Calculated properties

## LuFeSi (I4/mmm)
DFT-PBEsol results
calculated density: 8.821 g/cm3
average nearest-neighbor distance ⟨d_NN⟩: 2.490 Å
unit-cell edge length a: 3.907 Å
lattice parameter c: 12.77 Å
minimum nearest-neighbour distance for Fe: 2.352 Å

## wurtzite-derived zinc silicon nitride, [001], [100] shear strain component = +1.5%
CHGNet 0.3.0 (machine-learned potential) results
strain energy E_s: 0.499 meV per atom
shearing stress (τ): 1.001 GPa

## monoclinic Pb5S2I6 (C2/m)
r2SCAN+rVV10 results
CBM effective mass: 0.45 mₑ

## tetragonal AlPd7 (I4/mmm), -1.6% equibiaxial strain in (001)
MEAM (force field) results
atomic volume: 14.2 Å³/atom

## tetragonal InVHf2 (P4/mmm)
DFT-r2SCAN results
electronic density of states near the Fermi level (within about 0.2 eV): 0.974 states/eV per atom
avg. Fermi velocity v_F: 3.027 10⁵ m/s

## Sb4Ta2O11 (P-1)
mBJ results
calculated band gap E_g: 3.52 eV

## orthorhombic SnSc8Si3N2 (Amm2)
PET-OMat-S (machine-learned potential) results
modulus of rigidity (Hill average): 56.07 GPa
VRH Young's modulus: 140.1 GPa
Poisson's ratio (Voigt–Reuss–Hill average): 0.250
longitudinal sound speed in the polycrystalline material: 6.717 km s⁻¹
polycrystalline transverse sound velocity: 3.880 km s⁻¹
Debye temperature from elastic constants: 482.2 K

## orthorhombic Al3GaP2As2 (Amm2), -2.4% equibiaxial strain in (010)
DFT-HSE06 results
calculated band gap E_g: 1.71 eV

## monoclinic K4RbCsI6 (C2/m)
DFT-HSE06 results
formation enthalpy: -1.69 eV per atom

## trigonal Nb2SiSTe (P3m1)
r2SCAN+D3(BJ) results
electronic density of states near the Fermi level (within about 0.2 eV): 0.326 states/eV per atom

## trigonal MnAcTeO6 (P-31m)
PBEsol+SOC results
remark: not the ground state
magnetization M: 0.33 μB per atom

## monoclinic AgPd5 (C2/m)
r2SCAN+D3(BJ)-ATM results
atomic volume: 15.1 Å³/atom

## tetragonal Pd4MoW (P4/mmm), [001], [110] shear strain component = +1.5%
MVS results
electronic density of states near the Fermi level (within about 0.2 eV): 0.720 states/eV per atom

## orthorhombic Bi2SnCaO8 (Cmmm)
DFT-r2SCAN results
bulk modulus B_0: 144 GPa

## hexagonal Ag3Ni (P6_3/mmc)
EAM (force field) results
single-crystal elastic constant C44: 27.09 GPa
Poisson's ratio (Voigt–Reuss–Hill average): 0.360
longitudinal sound speed in the polycrystalline material: 4.011 km s⁻¹
polycrystalline transverse sound velocity: 1.876 km s⁻¹
Debye temperature from elastic constants: 249.9 K

## tetragonal GaZnCo2Pt2Hf2 (P-4m2), at 6 gigapascals
DFT-PBEsol results
electronic density of states near the Fermi level (within about 0.2 eV): 0.583 states/eV per atom
largest single-site spin moment (m_max): 0.000 Bohr magnetons

## Zn3CdSn4As6Sb2 (P1)
HSEsol results
calculated band gap E_g: 0.29 eV

## monoclinic CuAg9 (C2/m)
EAM (force field) results
bulk modulus B_0: 109 GPa

## monoclinic C5H5NO3S (P2_1/c), at 6 gigapascals
HSE06+D3(BJ) results
calculated band gap E_g: 4.12 eV

## rhombohedral Ga2Al5P6As (R3m)
DFT-PBEsol results
formation enthalpy: -0.50 eV per atom

## tetragonal In3MgBa (I-4m2), at 3 gigapascals
MN15-L results
calculated band gap E_g: 0.00 eV

## monoclinic C3H3BrN2Se3 (P2_1/m)
rVV10 results
lowest zone-center optical phonon frequency (negative if imaginary): -28.94 cm^-1

## tetragonal ZnLi2SiS4 (I-4)
DFT-PBEsol results
formation enthalpy: -1.04 eV per atom

## hexagonal Ga2Mo (P6_222)
DFT-PBEsol results
electronic density of states near the Fermi level (within about 0.4 eV): 0.451 states/eV per atom